Crystal  Space group  System  Method  Remark  Result
a-In–Ga–Zn–O with cation ratio In:Ga:Zn = 3:1:2  -  In atom (bonded to 7 O; 2.46 Å from the defect) at an O vacancy holding two H (charge +2; as one H on metal and a hydroxyl; the missing O was bonded to 1 In and 2 Zn; nearest metals Zn at 1.9 Å, Zn at 2.0 Å, In at 2.1 Å, In at 3.3 Å and Ga at 3.4 Å)  r2SCAN  such values missed their lab check, which had only other elements; a learned potential made the glass  ¹¹⁵In NMR quadrupolar coupling parameter C_Q -97 MHz; asymmetry parameter η of the electric field gradient tensor 0.68
CNTi2  I41/amd  bound O–vacancy pair, with the vacancy on the N site,, relative to the defect-free crystal, O adjacent to 6 Ti, H2O as O source and H2 as by-product, pure N as reservoir for the removed N  r²SCAN+rVV10 on rescaled r²SCAN geometries  not checked against measurements  energy of solution ΔE_sol (ZPE not included) 0.55 eV; E_sol incl. r2SCAN ZPE 0.32 eV
bare buckled-dimer Si(100)-p(2×2) + Br (5.1 nm⁻²)  -  recoil ejection of SiBr from the surface, SiBr group with 3 Si–Si bonds to the solid and its Si at 2.10 Å below the outermost atom, launched as a whole along the outward normal, 1.18 nm² surface cell, T = 0 K  HSE06 on r²SCAN geometries  the same calculation in r2SCAN missed its lab check on differences between elements' cohesive energies  energy to remove a neutral SiBr fragment to infinity without any relaxation 6.16 eV
gaseous InH2(NHtBu)  -  name: (tert-butylamido)dihydridoindium  G0W0@ωB97X-D3(BJ)//ωB97X-D3(BJ)  not checked against measurements  vertical ionization energy from occupied level 8 (counted from the HOMO, degenerate levels as one) 14.5 eV; vertical ionization energy from occupied level 9 (counted from the HOMO, degenerate levels as one) 15.3 eV; vertical ionization energy from occupied level 10 (counted from the HOMO, degenerate levels as one) 15.9 eV; vertical ionization energy from occupied level 11 (counted from the HOMO, degenerate levels as one) 18.2 eV; vertical ionization energy from occupied level 12 (counted from the HOMO, degenerate levels as one) 22.3 eV; vertical ionization energy from occupied level 13 (counted from the HOMO, degenerate levels as one) 23.2 eV
a-In–Ga–Zn–O with cation ratio In:Ga:Zn = 3:1:1  -  H atom (of a hydroxyl; nearest O at 0.979 and 1.76 Å; its O has Zn at 2.05 Å (which has 5 O), In at 2.21 Å (5 O), In at 2.50 Å (7 O)) at interstitial H (charge -1; as a hydroxyl; nearest metals Zn at 2.6 Å, In at 2.9 Å, In at 2.9 Å, Ga at 3.0 Å and In at 3.1 Å)  LAK on r²SCAN geometries  such values missed their lab check, which had only other elements; a learned potential made the glass; it may ionize in a larger cell; metals trap two of the electrons, and in HSE06 such forms are almost never as stable as charge +1  C_Q(²H) 0.247 MHz; asymmetry parameter η of the electric field gradient tensor 0.02
HCOOH(a) → HCO(a) + OH(a) on Mo(321) precovered with 9.0 × 10¹⁴ CO/cm²  -  supercell area of 1.11 nm²  rev-vdW-DF2  this method missed its lab check on clean surfaces' barriers; the layer rearranges into a higher form than its reference, and a lower one may exist; the layer has a lower arrangement that the search missed; the barrier may be too high, as the path starts above the reactants' lowest state; the search may have missed a lower arrangement of the layer  reverse activation barrier from the separately adsorbed products 1.63 eV
clean C54-TiSi2(001) slab  -  surface Ti atom (bonded to 8 Si, and to Cl of the adsorbate; level with the adsorbate-free surface's top heavy atom; one of 3 alike) beside reacted SiMeCl3 (split into CH3Cl2Si (on Si and Ti) and Cl (on Ti)), θ = 0.64 nm⁻²  RPBE ΔSCF on r²SCAN+rVV10 geometries  its lab check passed, but had no case like this; the thin slab distorts; the surface is metastable, as it has a lower form; its calibration, in a metal, may not carry over; other products may be lower  Ti 2p3/2 binding energy (referenced to the Fermi level, calibrated to one measured line) 453.93 eV
Al(CH3)2Cl on the Al/Ni-terminated (110) surface of NiAl at an initial CH3 coverage of 7.5 nm⁻²  -  supercell area of 0.94 nm²  rev-vdW-DF2  an adsorbed state may be short-lived; the layer has a lower arrangement that the search missed  net charge of the adsorbed species by Bader analysis -0.03 e; adsorption-induced work function shift Δφ 0.30 eV; maximum harmonic vibrational wavenumber of the adsorbate 3015 1/cm
gas-phase dissociative ionization e⁻ + Zr(OMe)3(OSiMe3) → Zr(OMe)2(OSiMe3) + OCH3⁺ (rearranged) + 2 e⁻  -  -  ωB97M-V//ωB97X-D3(BJ)  not checked against measurements  thermodynamic threshold (T = 0 K) 12.03 eV
atomic Ni adsorbed on Ni-terminated δ-Ni2Si(100) (axes b < a < c) precovered with 15.3 Si per nm²  -  supercell area of 1.05 nm²  rev-vdW-DF2  -  minimum adsorbate–surface Ni–Si distance 2.29 Å; shortest Ni_ads–Ni_surf distance 2.55 Å
wurtzite zinc(II) oxide  P63mc  N_O–F_O center, q = +1, point group Cs  r2SCAN  -  average distance between the defect N atom and 2 neighboring Zn atoms 1.909 Å; average distance between the defect F atom and 3 neighboring Zn atoms 2.142 Å; total spin moment m_spin 1 Bohr magnetons
a-In-Zn-O (cation ratio In:Zn = 1:1)  -  O atom (neighbours Zn at 1.87 Å (which has 3 O), Zn at 1.94 Å (4 O), Zn at 2.03 Å (4 O), Zn at 2.14 Å (4 O); 2.28 Å from the defect) at an O vacancy (charge +2; the missing O was bonded to 1 In and 2 Zn; nearest metals Zn at 2.1 Å, Zn at 2.1 Å, In at 2.5 Å, In at 3.4 Å and Zn at 3.5 Å)  HSE06 ΔSCF on r²SCAN geometries  not checked against measurements; a learned potential made the glass; without the cell's charged background, about 0.2 eV higher per unit of positive charge  O 1s chemical shift in binding energy, referenced to the average of all O sites in the defect-free film 0.62 eV
zinc-blende GaSb  F-43m  Zn on Ga's site next to interstitial H, in its lowest form at each charge  r2SCAN  not checked against measurements  relaxation volume in charge state 0 10.7 Å^3; dE_f/dε for biaxial strain in the (001) plane, tension positive, q = 0 -41 meV/%; rate of change of the formation energy with uniaxial-stress tensile strain along [110], q = 0, lowest value over orientations -24 meV/%; strain derivative of the defect formation energy for uniaxial stress along [110] (tensile strain positive), charge state 0, maximum over defect orientations -16 meV/%
hexagonal La2O3(0001), originally bare, with an adsorbed HF density of 1.7 nm⁻²  -  removal of one surface atom as H2O(g), 1.20 nm² supercell  rev-vdW-DF2//r²SCAN+rVV10  not checked against measurements; a rebuilt layer, which a real surface needn't reach; an upper bound  E_removal (easiest site found, any ligands from the surface) 1.24 eV
SiHCl3* dissociating to SiHCl2* + Cl* on Co/Si-terminated CoSi(100) at 1.3 iPr-amd/nm²  -  1.56 nm² cell, iPr-amd: N,N'-diisopropylacetamidinate  r²SCAN+rVV10//rev-vdW-DF2  the same calculation in rev-vdW-DF2 missed its lab check on clean surfaces' barriers; the saddle is mainly another motion than the bond's breaking; the slab's lower magnetic state isn't used  activation energy (Ea) relative to the adsorbed reactant state 0.21 eV; reverse activation barrier from the separately adsorbed products 2.15 eV
Ru(0001), with a quarter layer of O in hcp hollows (2×2)  -  Cl atom (bonded to Si, and to Ru of the surface) of intact adsorbed SiMeCl3, coverage 0.99 per nm²  r²SCAN ΔSCF on r²SCAN+rVV10 geometries  its lab check passed, but had no case like this; at best metastable, as a reacted form is lower  Cl 2p3/2 binding energy (referenced to the Fermi level, calibrated to one measured line) 200.03 eV
reaction Ir(Cp)* + O* → Ir(cyclo[CCHCHCHCH])* + OH* on Ir(100)  -  -  harmonic transition-state theory on r²SCAN+rVV10//rev-vdW-DF2  the same calculation in rev-vdW-DF2 missed its lab check on barriers; an adsorbate's ring lies on the surface, and has nearly left its metal  lg(k_rev/s⁻¹) at 300 °C, site-normalised, unit coverages 1.2
N-on-O substitutional defect near the amorphous HfO2/amorphous InGaZn4O7 heterointerface  -  4.0 Å into the amorphous InGaZn4O7 from interface 2, at a site bonded to 1 Ga + 2 Zn, Fermi level at the VBM of amorphous InGaZn4O7, against N2 molecules and O2 molecules  HSE06  one site in one model; not checked against measurements  defect formation energy in charge state +3 -0.46 eV; defect formation energy in charge state +1 2.69 eV; defect formation energy in charge state 0 4.55 eV
Si(OEt)4 adsorbed on a free monolayer of WSe2  -  coverage 0.66 per nm², intact  HSE06-D3//r²SCAN+rVV10  not checked against measurements  E_ads (negative for stable adsorption) -1.08 eV
(101)-oriented alpha-cristobalite SiO2 with 4.9 Q3 Si-OH surface sites per nm²  -  loss peak (mostly the antisymmetric Si-O stretch of O bonded to two Si) in the infrared difference spectrum (after less before, reacting groups only, field normal to the surface, 20 cm-1 line width) of the step O-SiH3* + H2O → O-SiH2(OH)* + H2 (earlier: SiH3(NiPr2) binds at O-H and loses NiPr2 as HNiPr2), 1.6 nm² surface cell  r²SCAN+rVV10  not checked against measurements; the product may have lower forms  lost infrared intensity, normalised to one cell and quoted for a single line of matching height 180 km/mol
the reaction Rh(CH2CHCHCH2)* → Rh(CH2CHCHCH)* + H* on Rh(100)  -  -  harmonic transition-state theory on optB88-vdW//rev-vdW-DF2  the same calculation in rev-vdW-DF2 missed its lab check on barriers  200 °C forward rate constant, log10(k/s⁻¹) 8.5; 300 °C forward rate constant, log10(k/s⁻¹) 9.3; 400 °C forward rate constant, log10(k/s⁻¹) 9.8; lg(k_rev/s⁻¹) at 300 °C, site-normalised, unit coverages 8.1
the reaction Si3H8* → SiH3SiH2* + SiH3* on Ni/Si-terminated NiSi(111) precovered with 6.9 Cl per nm²  -  1.16 nm² cell  optB88-vdW//rev-vdW-DF2  not checked against measurements; an adsorbed state may be short-lived  reaction energy with each species adsorbed separately -0.55 eV
substitutional Sn on the Ru site in amorphous Ru50Zr50  -  average over sites  r2SCAN  not checked against measurements; a learned potential made the glass; some hops differ from the host atom's; sites were chosen for an easy hop of the host's atom  solute–vacancy binding energy for an adjacent Ru vacancy (positive = attraction) 0.09 eV
4H-SiC(0001), with one OH on each top Si atom  -  ordered monolayer of the aminosilane C10H12F5NSi (O-H* + R-SiMe2(NMe2) → O-SiMe2R* + HNMe2, R = pentafluorophenyl), 2.04 molecules per nm², 1 per cell  rev-vdW-DF2  on the hexagonally stacked one of this polytype's two terraces  average number of bonds to the surface 1 per molecule; Si(molecule)–O(surface) bond length 1.68 Å
SiH2Cl2* → SiHCl2* + H* reaction on CO-precovered (6.2 CO/nm²) RuSi(110) of CsCl type with Ru/Si termination  -  supercell area of 0.97 nm²  harmonic transition-state theory on RPBE//rev-vdW-DF2  the reactant is unbound in this method, so this means little  200 °C forward rate constant, log10(k/s⁻¹) 6.0; 300 °C forward rate constant, log10(k/s⁻¹) 7.2; 400 °C forward rate constant, log10(k/s⁻¹) 8.1
hydroxylated α-phase Al2O3(0001) at 15.3 bridging OH per nm²  -  reaction O-H* + O-Ta(NtBu)(NEt2)2* → (O)2Ta(NtBu)(NEt2)* + HNEt2 (later ligand exchange; following O-H* + Ta(NtBu)(NEt2)3 → O-Ta(NtBu)(NEt2)2* + HNEt2; the grafted Ta is bonded to one O and two OH of the surface), cell area 1.37 nm²  HSE06-D3(BJ)//r²SCAN+rVV10  r2SCAN+rVV10 missed its lab check on barriers  barrier height relative to the starting point of the path 0.14 eV; transition-state energy relative to the adsorbed products 0.03 eV
amorphous In-Ga-Zn oxide (In:Ga:Zn = 3:2:1)  -  O atom (bonded to 2 In and 1 Ga; 2.39 Å from the defect) at an O vacancy (charge 0; the missing O was bonded to 3 In; nearest metals In at 1.9 Å, In at 1.9 Å, In at 2.5 Å, In at 3.0 Å and Ga at 3.4 Å)  r2SCAN  such values missed their lab check; a learned potential made the glass  ¹⁷O quadrupolar coupling constant C_Q 5.80 MHz; asymmetry parameter η of the electric field gradient tensor 0.06
PF3 adsorbed on Si-terminated MnP-type RhSi(011) (axes b < a < c) precovered with 15.2 Si per nm²  -  1.58 nm² cell  r²SCAN+rVV10//rev-vdW-DF2  the same calculation in rev-vdW-DF2 missed its lab check on clean surfaces; it binds differently on the clean surface  change in E_ads with respect to the pristine surface (positive = less strongly bound) 1.09 eV
SiO2 on a 4H-SiC(11-20) substrate  -  Si atom (bonded to 3 O at 1.61 to 1.63 Å and 1 Si at 2.49 Å; 1.4 Å from the defect's centre; 4.6 Å into the amorphous SiO2 from the interface) at an O vacancy (charge 0; 3.9 Å into the amorphous SiO2 from the interface) in a stack  HSE06 ΔSCF  atoms' shifts narrowly missed their lab check; one small model of the interface; the frozen core made Si's shifts 12% too large in test molecules; includes this model's interface dipole  EB(Si 2p) − ⟨EB⟩(Si 2p inside defect-free 4H-SiC) 1.86 eV
initially bare tetragonal SrTiO3(001), SrO-ended, after replacing 14.9 O per nm² by S  -  1.21 nm² supercell  r²SCAN+rVV10  a rebuilt layer, which a real surface needn't reach; the slab may be too thin  mean Bader charge (added S bonded to 3 Sr and 1 Ti, with at least one of those over 0.6 Å above it) -1.23 e; mean S-Sr bond length (added S bonded to 3 Sr and 1 Ti, with at least one of those over 0.6 Å above it) 2.951 Å; mean S-Ti bond length (added S bonded to 3 Sr and 1 Ti, with at least one of those over 0.6 Å above it) 2.341 Å
Pca2₁ HfO2 with 6.25% Eu on cation sites, compensated by vacancies on 1.56% of O sites  -  zero stress, one Hf30Eu2O63 SQS supercell, coherent switching, oxygen moving across the cation planes, Pbcm pathway  r²SCAN+rVV10  not checked against measurements  polarization switching barrier 158.5 meV per formula unit; relative energy of the reversed state (initial state = 0, dopants not redistributed) 4.1 meV per formula unit; spontaneous polarisation along c, taken as half the switched charge 66.8 μC/cm²
niobium diboride  P6/mmm  Rh diffusing by the vacancy mechanism, occupying the Nb lattice site, associated with a missing Nb atom  r2SCAN  not checked against measurements; the ideal crystal is unstable in this method  Eb(solute–vacancy), with Eb > 0 for attraction -0.06 eV